Simulation summary

Mg5S4Se [I4/mmm], (100) surface, 5.6 Å film by PET-OMat-S (machine-learned potential) -> surface energy γ 1.0 J m-2
Hf6PtSe2 [P-62m], (10-10) surface, 12.8 Å film by HISS (remark: doubtful: it includes the strain energy of another functional's geometry) -> surface energy γ 1.2 J m-2
CoNiAs (10-10) surface [P-62m], film thickness 10.4 Å by SG4 (remark: doubtful: it includes the strain energy of another functional's geometry) -> surface energy γ 1.7 J m-2
HfZr2Rh2NiAl3 (010) surface [Amm2], film thickness 12.1 Å by r²SCAN -> surface energy γ 2.2 J m-2
Y2Hf2Ir3 [R-3m], (10-11) surface, 11.7 Å film by GGA-PBEsol -> surface energy γ 2.0 J m-2
Na2HgF4 (010) surface [C2/m], film thickness 6.8 Å by r²SCAN -> surface energy γ 0.5 J m-2
HgZn2O3 (010) surface [Fdd2], film thickness 10.2 Å by GGA-PBEsol -> surface energy γ 0.6 J m-2
RbCrSe2 [P-3m1], (11-20) surface, 7.6 Å film by GGA-PBEsol -> surface energy γ 0.5 J m-2
CdGa2HfO6 (11-20) surface [P-3m1], film thickness 5.1 Å by r2SCAN+D3(BJ)-ATM -> surface energy γ 1.2 J m-2
VPtGa (110) surface [I4mm], film thickness 9.8 Å by HSEsol (remark: doubtful: it includes the strain energy of another functional's geometry) -> surface energy γ 2.1 J m-2
CaWF6 (110) surface [Fm-3m], film thickness 8.9 Å by GGA-PBEsol -> surface energy γ 0.5 J m-2
PdAu6In2 (001) surface [C2/m], film thickness 8.0 Å by r²SCAN -> surface energy γ 1.0 J m-2